Simulation summary

cubic Mg$_3$MnO$_4$ (space group Pm-3m)
functional: r²SCAN+U
bulk modulus: 161 GPa

tetragonal B<sub>2</sub>CErFe<sub>2</sub> (space group I4/mmm)
functional: r²SCAN
bulk modulus: 143 GPa